At the r²SCAN+rVV10 level, an O atom (bonded to H and C; donating an H bond to O) of intact adsorbed acetylacetone (enol) on (110) surface of molybdenum with a 2×1 superstructure of oxygen in threefold hollows at half-monolayer coverage (adsorbate coverage of 0.89 per nm²) (remark: at best metastable, as a reacted form is lower) shows an internuclear distance of the oxygen-hydrogen bond of 1.02 Å, an internuclear distance of the oxygen-carbon bond of 1.30 Å, a H-bond distance between its own H and the accepting O atom of 1.51 Å and a vertical distance above the highest heavy atom of the adsorbate-free surface of 2.2 Å.
According to r²SCAN+rVV10, a C atom (bonded to 3 H and C; 4.0 Å above the adsorbate-free surface's top heavy atom) of intact adsorbed iPrOH on clean NiAl(110) surface (adsorbate coverage of 1.08 per nm²) has an internuclear distance of the carbon-hydrogen bond of 1.09 Å and an internuclear distance of the carbon-carbon bond of 1.51 Å.
At the rev-vdW-DF2 level, one oxygen atom incorporated on the nickel sublattice of NiSi at 5.0 Å below the Ni/Si-terminated (010) face (b < a < c setting, O relaxes off-site) (remark: this method missed its lab check on pure metals) shows an E_f(O_Ni) referenced to H₂O(g) − H₂(g) and to FM bulk Ni of 2.17 eV.
At the r²SCAN level, Pt incorporated on the Zr sublattice (PtZr) in monoclinic ZrO₂ shows a nearest-neighbor Pt-O distance (charge state -2) of 1.97 Å, a Pt displacement from the ideal lattice site, charge state -2 of 0.84 Å, a nearest-neighbor Pt-O distance (charge state -4) of 1.93 Å and a Pt displacement from the ideal lattice site, charge state -4 of 1.41 Å.
At the HSE06 on r²SCAN geometries level, an O atom (bonded to 1 In, 1 Ga and 2 Zn; 3.98 Å from the defect) at interstitial H (charge +1; as a hydroxyl; nearest metals Zn at 2.4 Å, Zn at 2.6 Å, Zn at 2.9 Å, In at 2.9 Å and In at 3.4 Å) in amorphous InGaZnO_x (In/Ga/Zn molar ratio 1/1/2) (remark: such values missed their lab check; a learned potential made the glass; the sign means little, as η is near 1) shows a ¹⁷O quadrupolar coupling constant C_Q of 3.78 MHz.
According to r²SCAN+rVV10, a 4-atom Ag cluster on bare monoclinic HfO2(-111) (lowest heaped or upright form) has a shortest Ag-Ag distance in the cluster of 2.57 Å, a distance to the nearest surface O atom of 2.19 Å, a Bader net charge on the supported cluster (positive = electron-deficient) of 0.08 e, a ms of the cluster (Hirshfeld, net) of 0.0 Bohr magnetons and an adhesion energy relative to the free cluster frozen in its supported geometry (positive = bound) of 2.95 eV.
According to LAK on r²SCAN geometries, 4H-SiC:Te (P63mc, [Te] = 1.3×10²¹ cm⁻³, 2.78% of Si sites) (ordered array of neutral impurities on quasi-cubic (k) sites, 4 nearest-neighbor C, pure host's r2SCAN lattice, local symmetry C1h, spin-orbit coupling neglected) (remark: not checked against measurements; another form is close in energy, and other methods may prefer it) has a computed mean energy of the Te p level in the gap (above the valence band edge) of 2.09 eV, a computed bottom of the Te p level in the gap (above the valence band edge) of 1.92 eV, a computed top of the Te p level in the gap (above the valence band edge) of 2.30 eV, a degree of filling of the tellurium p level in the forbidden gap of 100 % and a share on Te of the Te p level in the gap of 33 %.
At the r²SCAN level, an In atom (bonded to 5 O; 3.92 Å from the defect) at an O vacancy holding one H (charge -1; as H on metal; the missing O was bonded to 2 In and 1 Ga; nearest metals Ga at 1.9 Å, In at 2.0 Å, In at 3.1 Å, Zn at 3.1 Å and In at 3.8 Å) in amorphous InGaZnO4 of low density (4.75 g/cm³) (remark: not checked against measurements; a learned potential made the glass; it may ionize in a larger cell; metals trap two of the electrons, and in HSE06 such forms are almost never as stable as charge +1; without the cell's charged background, about 0.2 eV higher per unit of positive charge; with the core hole its sign may differ) shows an In 1s binding energy shift without final-state effects, relative to the In average in the defect-free film of -0.01 eV and a defect-induced initial-state shift in the In 1s binding energy of the same atom of -0.27 eV.